{"formula": "triclinic IrGd6Cl10", "sg": "P-1", "xc": "r2SCAN+rVV10", "3p-projected electron count per Cl site in the occupied bands": 5.4, "barycentre of the filled part of the Cl 3p band referenced to the valence band edge Ev [eV]": -5.90}
{"formula": "triclinic C16H17N3O4", "sg": "P-1", "xc": "r2SCAN+rVV10", "2p-projected electron count per C site in the occupied bands": 2.8, "barycentre of the filled part of the C 2p band referenced to the valence band edge Ev [eV]": -4.79, "1s-projected electron count per H site in the occupied bands": 0.7, "barycentre of the filled part of the H 1s band referenced to the valence band edge Ev [eV]": -5.78, "2p-projected electron count per O site in the occupied bands": 4.6, "barycentre of the filled part of the O 2p band referenced to the valence band edge Ev [eV]": -3.67}
{"formula": "YAuSe2", "sg": "Ima2", "xc": "DFT-r2SCAN", "4d-projected electron count per Y site in the occupied bands": 1.8, "5d-projected electron count per Au site in the occupied bands": 9.5, "barycentre of the filled part of the Au 5d band referenced to the valence band edge Ev [eV]": -3.62, "4p-projected electron count per Se site in the occupied bands": 4.7, "barycentre of the filled part of the Se 4p band referenced to the valence band edge Ev [eV]": -2.60}
{"formula": "monoclinic GaNi4Mn", "sg": "C2/m", "xc": "DFT-r2SCAN", "4p-projected electron count per Ga site in the occupied bands": 2.7, "barycentre of the filled part of the Ga 4p band referenced to the Fermi energy [eV]": -4.11}
{"formula": "cubic GaRhRuNb", "sg": "F-43m", "xc": "DFT-r2SCAN", "4s-projected electron count per Ga site in the occupied bands": 1.1, "barycentre of the filled part of the Ga 4s band referenced to the Fermi energy [eV]": -8.03, "4p-projected electron count per Ga site in the occupied bands": 2.3, "barycentre of the filled part of the Ga 4p band referenced to the Fermi energy [eV]": -4.32}
{"formula": "triclinic C8H14N2O7", "sg": "P-1", "xc": "r2SCAN+rVV10", "2p-projected electron count per N site in the occupied bands": 3.6, "barycentre of the filled part of the N 2p band referenced to the valence band edge Ev [eV]": -6.18}
{"formula": "CsAgHgSe2", "sg": "Cmme", "xc": "r2SCAN+rVV10", "4p-projected electron count per Se site in the occupied bands": 5.0, "barycentre of the filled part of the Se 4p band referenced to the valence band edge Ev [eV]": -2.06}
{"formula": "monoclinic C7H5FO3", "sg": "P2_1/c", "xc": "r2SCAN+rVV10", "2p-projected electron count per F site in the occupied bands": 5.2, "barycentre of the filled part of the F 2p band referenced to the valence band edge Ev [eV]": -6.05}
{"formula": "orthorhombic Ga2Au3Ag3", "sg": "Cmcm", "xc": "DFT-r2SCAN", "4p-projected electron count per Ga site in the occupied bands": 2.5, "barycentre of the filled part of the Ga 4p band referenced to the Fermi energy [eV]": -3.80}
{"formula": "Mo3Te4Se2", "sg": "P3m1", "xc": "r2SCAN+rVV10", "4d-projected electron count per Mo site in the occupied bands": 5.4, "barycentre of the filled part of the Mo 4d band referenced to the valence band edge Ev [eV]": -2.54, "5s-projected electron count per Te site in the occupied bands": 1.8, "barycentre of the filled part of the Te 5s band referenced to the valence band edge Ev [eV]": -11.27, "5p-projected electron count per Te site in the occupied bands": 4.1, "barycentre of the filled part of the Te 5p band referenced to the valence band edge Ev [eV]": -3.07}
{"formula": "rhombohedral In2Ru3Nb2", "sg": "R-3m", "xc": "DFT-r2SCAN", "5p-projected electron count per In site in the occupied bands": 2.1, "barycentre of the filled part of the In 5p band referenced to the Fermi energy [eV]": -3.09}
{"formula": "rhombohedral AlGaO2", "sg": "R-3m", "xc": "DFT-r2SCAN", "2p-projected electron count per O site in the occupied bands": 5.1, "barycentre of the filled part of the O 2p band referenced to the Fermi energy [eV]": -5.61}
{"formula": "monoclinic TiZrSc2P4", "sg": "P2/m", "xc": "DFT-r2SCAN", "3d-projected electron count per Sc site in the occupied bands": 1.9, "4d-projected electron count per Zr site in the occupied bands": 3.0, "3d-projected electron count per Ti site in the occupied bands": 2.8, "barycentre of the filled part of the Ti 3d band referenced to the Fermi energy [eV]": -2.80, "3p-projected electron count per P site in the occupied bands": 4.0, "barycentre of the filled part of the P 3p band referenced to the Fermi energy [eV]": -3.60}
{"formula": "orthorhombic Am2In2Ba4O11", "sg": "Amm2", "xc": "DFT-r2SCAN", "5p-projected electron count per Ba site in the occupied bands": 5.9, "barycentre of the filled part of the Ba 5p band referenced to the valence band edge Ev [eV]": -12.03, "5s-projected electron count per In site in the occupied bands": 0.6, "barycentre of the filled part of the In 5s band referenced to the valence band edge Ev [eV]": -5.74, "5p-projected electron count per In site in the occupied bands": 0.8, "barycentre of the filled part of the In 5p band referenced to the valence band edge Ev [eV]": -3.74}
{"formula": "hexagonal Ta5Ge3C", "sg": "P6_3/mcm", "xc": "DFT-r2SCAN", "5d-projected electron count per Ta site in the occupied bands": 4.1, "barycentre of the filled part of the Ta 5d band referenced to the Fermi energy [eV]": -3.26, "4s-projected electron count per Ge site in the occupied bands": 1.3, "barycentre of the filled part of the Ge 4s band referenced to the Fermi energy [eV]": -10.10, "4p-projected electron count per Ge site in the occupied bands": 2.9, "barycentre of the filled part of the Ge 4p band referenced to the Fermi energy [eV]": -4.29}
{"formula": "Ca2PbFeCl8", "sg": "P2/m", "xc": "r2SCAN+U+rVV10", "6s-projected electron count per Pb site in the occupied bands": 2.0, "barycentre of the filled part of the Pb 6s band referenced to the valence band edge Ev [eV]": -6.19, "6p-projected electron count per Pb site in the occupied bands": 1.2, "3d-projected electron count per Fe site in the occupied bands": 6.2, "barycentre of the filled part of the Fe 3d band referenced to the valence band edge Ev [eV]": -3.48, "3p-projected electron count per Cl site in the occupied bands": 5.7}
{"formula": "ZrCoPdIn", "sg": "F-43m", "xc": "DFT-r2SCAN", "4d-projected electron count per Zr site in the occupied bands": 3.1, "barycentre of the filled part of the Zr 4d band referenced to the Fermi energy [eV]": -2.51, "3d-projected electron count per Co site in the occupied bands": 7.7, "barycentre of the filled part of the Co 3d band referenced to the Fermi energy [eV]": -2.41, "4d-projected electron count per Pd site in the occupied bands": 9.2, "barycentre of the filled part of the Pd 4d band referenced to the Fermi energy [eV]": -3.80}
{"formula": "rhombohedral Zr4SrSe8", "sg": "R-3m", "xc": "r2SCAN+rVV10", "4d-projected electron count per Zr site in the occupied bands": 2.8, "4p-projected electron count per Se site in the occupied bands": 4.6, "barycentre of the filled part of the Se 4p band referenced to the Fermi energy [eV]": -3.67}
{"formula": "La2SiCl2", "sg": "P-3m1", "xc": "r2SCAN+rVV10", "3p-projected electron count per Cl site in the occupied bands": 5.4, "barycentre of the filled part of the Cl 3p band referenced to the valence band edge Ev [eV]": -4.82}
{"formula": "La3Pt3Ge", "sg": "C2/m", "xc": "DFT-r2SCAN", "4s-projected electron count per Ge site in the occupied bands": 1.4, "barycentre of the filled part of the Ge 4s band referenced to the Fermi energy [eV]": -8.71, "4p-projected electron count per Ge site in the occupied bands": 2.8, "barycentre of the filled part of the Ge 4p band referenced to the Fermi energy [eV]": -3.08}
{"formula": "tetragonal BePt4Ce2Si3", "sg": "P-4m2", "xc": "DFT-r2SCAN", "3p-projected electron count per Si site in the occupied bands": 2.8, "barycentre of the filled part of the Si 3p band referenced to the Fermi energy [eV]": -3.97}
{"formula": "orthorhombic AlCu2Pd3", "sg": "Cmmm", "xc": "DFT-r2SCAN", "4d-projected electron count per Pd site in the occupied bands": 9.4, "barycentre of the filled part of the Pd 4d band referenced to the Fermi energy [eV]": -3.45, "3d-projected electron count per Cu site in the occupied bands": 9.8, "barycentre of the filled part of the Cu 3d band referenced to the Fermi energy [eV]": -2.39, "3p-projected electron count per Al site in the occupied bands": 2.2, "barycentre of the filled part of the Al 3p band referenced to the Fermi energy [eV]": -4.25}
{"formula": "trigonal Nb3Te4Se2", "sg": "P3m1", "xc": "r2SCAN+rVV10", "4p-projected electron count per Se site in the occupied bands": 4.4, "barycentre of the filled part of the Se 4p band referenced to the Fermi energy [eV]": -3.11}
{"formula": "Ca2NpN3", "sg": "C2/m", "xc": "DFT-r2SCAN", "6d-projected electron count per Np site in the occupied bands": 1.9, "barycentre of the filled part of the Np 6d band referenced to the Fermi energy [eV]": -3.57, "5f-projected electron count per Np site in the occupied bands": 3.7, "barycentre of the filled part of the Np 5f band referenced to the Fermi energy [eV]": -1.77, "2p-projected electron count per N site in the occupied bands": 4.2, "barycentre of the filled part of the N 2p band referenced to the Fermi energy [eV]": -2.91}
{"formula": "tetragonal Ga2IrRhMn2Ti2", "sg": "P-4m2", "xc": "DFT-r2SCAN", "5d-projected electron count per Ir site in the occupied bands": 8.0, "barycentre of the filled part of the Ir 5d band referenced to the valence band edge Ev [eV]": -3.46, "4s-projected electron count per Ga site in the occupied bands": 1.2, "barycentre of the filled part of the Ga 4s band referenced to the valence band edge Ev [eV]": -7.70, "4p-projected electron count per Ga site in the occupied bands": 2.8, "barycentre of the filled part of the Ga 4p band referenced to the valence band edge Ev [eV]": -3.62}
{"formula": "Sc4NiRh2Pt", "sg": "R-3m", "xc": "DFT-r2SCAN", "5d-projected electron count per Pt site in the occupied bands": 9.0, "barycentre of the filled part of the Pt 5d band referenced to the Fermi energy [eV]": -4.13}
{"formula": "ZrPtAl", "sg": "P-62c", "xc": "DFT-r2SCAN", "4d-projected electron count per Zr site in the occupied bands": 3.0, "barycentre of the filled part of the Zr 4d band referenced to the Fermi energy [eV]": -2.63, "5d-projected electron count per Pt site in the occupied bands": 8.9, "barycentre of the filled part of the Pt 5d band referenced to the Fermi energy [eV]": -4.24, "3p-projected electron count per Al site in the occupied bands": 2.4, "barycentre of the filled part of the Al 3p band referenced to the Fermi energy [eV]": -3.17}
{"formula": "orthorhombic Ac3SbN2", "sg": "Cmcm", "xc": "r2SCAN+rVV10", "5p-projected electron count per Sb site in the occupied bands": 3.8, "barycentre of the filled part of the Sb 5p band referenced to the valence band edge Ev [eV]": -0.89, "2p-projected electron count per N site in the occupied bands": 3.7, "barycentre of the filled part of the N 2p band referenced to the valence band edge Ev [eV]": -1.65}
{"formula": "tetragonal HgBa2Li3Sb4", "sg": "P-4m2", "xc": "r2SCAN+rVV10", "5p-projected electron count per Sb site in the occupied bands": 4.4, "barycentre of the filled part of the Sb 5p band referenced to the Fermi energy [eV]": -2.25}
{"formula": "C15 Fe2Pr", "sg": "Fd-3m", "xc": "DFT-r2SCAN", "5d-projected electron count per Pr site in the occupied bands": 2.7, "barycentre of the filled part of the Pr 5d band referenced to the Fermi energy [eV]": -2.07, "3d-projected electron count per Fe site in the occupied bands": 6.7, "barycentre of the filled part of the Fe 3d band referenced to the Fermi energy [eV]": -2.42}
{"formula": "NH4CH2O2N", "sg": "Ibam", "xc": "r2SCAN+rVV10", "2p-projected electron count per C site in the occupied bands": 1.5, "barycentre of the filled part of the C 2p band referenced to the valence band edge Ev [eV]": -5.34, "1s-projected electron count per H site in the occupied bands": 0.5, "barycentre of the filled part of the H 1s band referenced to the valence band edge Ev [eV]": -7.22, "2p-projected electron count per O site in the occupied bands": 4.8, "barycentre of the filled part of the O 2p band referenced to the valence band edge Ev [eV]": -2.30}
{"formula": "Sr2CdBr6", "sg": "P-3", "xc": "r2SCAN+rVV10", "4d-projected electron count per Cd site in the occupied bands": 10, "barycentre of the filled part of the Cd 4d band referenced to the valence band edge Ev [eV]": -7.24, "4p-projected electron count per Br site in the occupied bands": 5.7, "barycentre of the filled part of the Br 4p band referenced to the valence band edge Ev [eV]": -1.38}